amorphous InGaZnO4 of low density (4.75 g/cm³), O atom (bonded to 2 In and 2 Zn; 3.16 Å from the defect) at interstitial H (charge -1; as H on metal; nearest metals Zn at 1.7 Å, In at 1.8 Å, Zn at 2.9 Å, In at 3.2 Å and Ga at 3.3 Å)
functional: r²SCAN
remark: not checked against measurements; a learned potential made the glass; usually not the lowest form at this charge; without the cell's charged background, about 0.2 eV higher per unit of positive charge; with the core hole its sign may differ
O 1s binding energy shift in the initial-state approximation, relative to the O mean in the pristine film: -0.17 eV
ΔE_B(O 1s, initial state) with respect to the same site in the defect-free cell: -0.28 eV

amorphous In-Ga-Zn-O (In:Ga:Zn = 1:3:2), O atom (bonded to 3 Ga; 3.24 Å from the defect) at an O vacancy holding one H (charge -1; as H on metal; the missing O was bonded to 1 In, 1 Ga and 2 Zn; nearest metals Zn at 1.4 Å, Ga at 1.6 Å, Zn at 2.3 Å, In at 2.4 Å and Ga at 3.4 Å)
functional: r²SCAN
remark: not checked against measurements; a learned potential made the glass; it may ionize in a larger cell; metals trap two of the electrons, and in HSE06 such forms are almost never as stable as charge +1; without the cell's charged background, about 0.2 eV higher per unit of positive charge; with the core hole its sign may differ
O 1s binding energy shift in the initial-state approximation, relative to the O mean in the pristine film: 0.70 eV
ΔE_B(O 1s, initial state) with respect to the same site in the defect-free cell: -0.04 eV

amorphous In-Zn oxide (In:Zn = 1:3), O atom (bonded to 1 In and 3 Zn; 3.83 Å from the defect) at an O vacancy (charge +2; the missing O was bonded to 1 In and 3 Zn; nearest metals Zn at 2.0 Å, Zn at 2.3 Å, In at 2.6 Å, Zn at 2.7 Å and Zn at 3.3 Å)
functional: r²SCAN
remark: not checked against measurements; a learned potential made the glass; without the cell's charged background, about 0.2 eV higher per unit of positive charge; with the core hole its sign may differ
O 1s binding energy shift in the initial-state approximation, relative to the O mean in the pristine film: 0.13 eV
ΔE_B(O 1s, initial state) with respect to the same site in the defect-free cell: -0.05 eV

amorphous In-Ga-Zn-O (In:Ga:Zn = 10:1:1), O atom (bonded to 3 In; 2.94 Å from the defect) at interstitial H (charge +1; as a hydroxyl; nearest metals Zn at 2.2 Å, In at 2.5 Å, In at 2.6 Å, In at 2.7 Å and In at 2.9 Å)
functional: r²SCAN
remark: not checked against measurements; a learned potential made the glass; without the cell's charged background, about 0.2 eV higher per unit of positive charge; with the core hole its sign may differ
O 1s binding energy shift in the initial-state approximation, relative to the O mean in the pristine film: -0.38 eV
ΔE_B(O 1s, initial state) with respect to the same site in the defect-free cell: -0.11 eV

non-crystalline Ga-Zn oxide of metal composition Ga:Zn = 2:1, O atom (of a hydroxyl; neighbours Zn at 1.94 Å (which has 4 O), Zn at 2.03 Å (3 O), Zn at 2.10 Å (4 O); H at 0.984 Å; 0.98 Å from the defect) at interstitial H (charge -1; as a hydroxyl; nearest metals Zn at 2.6 Å, Zn at 2.6 Å, Zn at 2.6 Å, Zn at 2.7 Å and Zn at 2.7 Å)
functional: r²SCAN
remark: not checked against measurements; a learned potential made the glass; metals trap two of the electrons, and in HSE06 such forms are almost never as stable as charge +1; includes a lasting rearrangement of the glass; without the cell's charged background, about 0.2 eV higher per unit of positive charge; with the core hole its sign may differ
O 1s binding energy shift in the initial-state approximation, relative to the O mean in the pristine film: 0.11 eV
ΔE_B(O 1s, initial state) with respect to the same site in the defect-free cell: 0.03 eV

amorphous In-Ga-Zn-O (In:Ga:Zn = 4:2:3), O atom (of a hydroxyl; neighbours Zn at 1.89 Å (which has 4 O), Zn at 1.93 Å (4 O); H at 0.977 Å; 0.98 Å from the defect) at interstitial H (charge +1; as a hydroxyl; nearest metals Zn at 2.4 Å, Zn at 2.5 Å, Zn at 2.6 Å, In at 2.8 Å and In at 3.6 Å)
functional: r²SCAN
remark: not checked against measurements; a learned potential made the glass; includes a lasting rearrangement of the glass; without the cell's charged background, about 0.2 eV higher per unit of positive charge; with the core hole its sign may differ
O 1s binding energy shift in the initial-state approximation, relative to the O mean in the pristine film: 0.21 eV
ΔE_B(O 1s, initial state) with respect to the same site in the defect-free cell: 0.53 eV

amorphous In-Ga-Zn oxide (In:Ga:Zn = 2:1:2), O atom (of a hydroxyl; neighbours Zn at 2.04 Å (which has 4 O), In at 2.23 Å (5 O), In at 2.41 Å (4 O); H at 0.984 Å; 0.98 Å from the defect) at interstitial H (charge -1; as a hydroxyl; nearest metals Zn at 2.6 Å, In at 2.7 Å, In at 2.7 Å, Zn at 2.9 Å and In at 2.9 Å)
functional: r²SCAN
remark: not checked against measurements; a learned potential made the glass; it may ionize in a larger cell; metals trap two of the electrons, and in HSE06 such forms are almost never as stable as charge +1; without the cell's charged background, about 0.2 eV higher per unit of positive charge; with the core hole its sign may differ
O 1s binding energy shift in the initial-state approximation, relative to the O mean in the pristine film: 0.65 eV
ΔE_B(O 1s, initial state) with respect to the same site in the defect-free cell: 0.07 eV

non-crystalline In-Zn oxide of metal composition In:Zn = 1:5, O atom (neighbours Zn at 1.99 Å (which has 4 O), Zn at 2.03 Å (4 O), Zn at 2.06 Å (3 O), Zn at 2.15 Å (4 O), Zn at 2.41 Å (4 O); 3.36 Å from the defect) at an O vacancy holding one H (charge +1; as H on metal; the missing O was bonded to 4 Zn; nearest metals Zn at 2.0 Å, Zn at 2.1 Å, Zn at 2.2 Å, Zn at 2.6 Å and Zn at 3.6 Å)
functional: r²SCAN
remark: not checked against measurements; a learned potential made the glass; includes a lasting rearrangement of the glass; without the cell's charged background, about 0.2 eV higher per unit of positive charge; with the core hole its sign may differ
O 1s binding energy shift in the initial-state approximation, relative to the O mean in the pristine film: 0.33 eV
ΔE_B(O 1s, initial state) with respect to the same site in the defect-free cell: 0.44 eV

amorphous In-Ga-Zn-O (In:Ga:Zn = 3:1:2), O atom (bonded to 3 In and 1 Ga; 2.48 Å from the defect) at interstitial H (charge -1; as H on metal; nearest metals Ga at 1.8 Å, In at 1.8 Å, Zn at 2.9 Å, In at 3.0 Å and In at 3.3 Å)
functional: r²SCAN
remark: not checked against measurements; a learned potential made the glass; usually not the lowest form at this charge; without the cell's charged background, about 0.2 eV higher per unit of positive charge; with the core hole its sign may differ
O 1s binding energy shift in the initial-state approximation, relative to the O mean in the pristine film: 0.05 eV
ΔE_B(O 1s, initial state) with respect to the same site in the defect-free cell: -0.20 eV

non-crystalline In-Ga oxide of metal composition In:Ga = 1:1, O atom (bonded to 1 In and 2 Ga; 3.18 Å from the defect) at an O vacancy holding one H (charge -1; as H on metal; the missing O was bonded to 1 In and 2 Ga; nearest metals In at 1.5 Å, Ga at 1.7 Å, Ga at 2.7 Å, Ga at 3.5 Å and In at 3.7 Å)
functional: r²SCAN
remark: not checked against measurements; a learned potential made the glass; metals trap two of the electrons, and in HSE06 such forms are almost never as stable as charge +1; without the cell's charged background, about 0.2 eV higher per unit of positive charge; with the core hole its sign may differ
O 1s binding energy shift in the initial-state approximation, relative to the O mean in the pristine film: -0.17 eV
ΔE_B(O 1s, initial state) with respect to the same site in the defect-free cell: -0.21 eV

non-crystalline In-Zn oxide of metal composition In:Zn = 2:1, O atom (bonded to 3 In and 1 Zn; 2.88 Å from the defect) at an O vacancy holding one H (charge +1; as H on metal; the missing O was bonded to 3 In; nearest metals In at 2.0 Å, In at 2.1 Å, In at 2.8 Å, In at 3.3 Å and In at 3.7 Å)
functional: r²SCAN
remark: not checked against measurements; a learned potential made the glass; without the cell's charged background, about 0.2 eV higher per unit of positive charge; with the core hole its sign may differ
O 1s binding energy shift in the initial-state approximation, relative to the O mean in the pristine film: 0.12 eV
ΔE_B(O 1s, initial state) with respect to the same site in the defect-free cell: 0.16 eV

amorphous In-Ga-Zn-O (In:Ga:Zn = 1:1:4), O atom (bonded to 2 In and 1 Zn; 3.61 Å from the defect) at interstitial H (charge +1; as a hydroxyl; nearest metals Zn at 2.4 Å, Zn at 2.4 Å, Zn at 2.5 Å, Zn at 2.7 Å and Zn at 2.8 Å)
functional: r²SCAN
remark: not checked against measurements; a learned potential made the glass; without the cell's charged background, about 0.2 eV higher per unit of positive charge; with the core hole its sign may differ
O 1s binding energy shift in the initial-state approximation, relative to the O mean in the pristine film: -0.33 eV
ΔE_B(O 1s, initial state) with respect to the same site in the defect-free cell: -0.16 eV

amorphous In-Ga-Zn-O (In:Ga:Zn = 4:1:1), O atom (bonded to 3 In and 1 Zn; 2.44 Å from the defect) at interstitial H (charge -1; as a hydroxyl; nearest metals In at 2.3 Å, Zn at 2.4 Å, In at 2.5 Å, Zn at 2.5 Å and In at 2.7 Å)
functional: r²SCAN
remark: not checked against measurements; a learned potential made the glass; it may ionize in a larger cell; metals trap two of the electrons, and in HSE06 such forms are almost never as stable as charge +1; without the cell's charged background, about 0.2 eV higher per unit of positive charge; with the core hole its sign may differ
O 1s binding energy shift in the initial-state approximation, relative to the O mean in the pristine film: 0.20 eV
ΔE_B(O 1s, initial state) with respect to the same site in the defect-free cell: 0.14 eV

amorphous In-Ga-Zn oxide (In:Ga:Zn = 2:1:1), O atom (bonded to 2 In, 1 Ga and 1 Zn; 3.26 Å from the defect) at interstitial H (charge -1; as H on metal; nearest metals Zn at 1.7 Å, In at 1.9 Å, In at 2.6 Å, Zn at 2.7 Å and In at 3.0 Å)
functional: r²SCAN
remark: not checked against measurements; a learned potential made the glass; usually not the lowest form at this charge; without the cell's charged background, about 0.2 eV higher per unit of positive charge; with the core hole its sign may differ
O 1s binding energy shift in the initial-state approximation, relative to the O mean in the pristine film: 0.02 eV
ΔE_B(O 1s, initial state) with respect to the same site in the defect-free cell: -0.11 eV

non-crystalline In-Ga oxide of metal composition In:Ga = 1:5, O atom (bonded to 2 In and 2 Ga; 3.35 Å from the defect) at interstitial H (charge -1; as a hydroxyl; nearest metals Ga at 2.5 Å, Ga at 2.5 Å, Ga at 2.7 Å, Ga at 3.0 Å and Ga at 3.1 Å)
functional: r²SCAN
remark: not checked against measurements; a learned potential made the glass; metals trap two of the electrons, and in HSE06 such forms are almost never as stable as charge +1; includes a lasting rearrangement of the glass; without the cell's charged background, about 0.2 eV higher per unit of positive charge; with the core hole its sign may differ
O 1s binding energy shift in the initial-state approximation, relative to the O mean in the pristine film: 0.29 eV
ΔE_B(O 1s, initial state) with respect to the same site in the defect-free cell: 0.31 eV

Ga2O3 with an amorphous structure, O atom (bonded to 3 Ga; 3.67 Å from the defect) at an O vacancy (charge +2; the missing O was bonded to 3 Ga; nearest metals Ga at 2.0 Å, Ga at 2.1 Å, Ga at 2.7 Å, Ga at 3.0 Å and Ga at 3.0 Å)
functional: r²SCAN
remark: not checked against measurements; a learned potential made the glass; without the cell's charged background, about 0.2 eV higher per unit of positive charge; with the core hole its sign may differ
O 1s binding energy shift in the initial-state approximation, relative to the O mean in the pristine film: 0.01 eV
ΔE_B(O 1s, initial state) with respect to the same site in the defect-free cell: -0.06 eV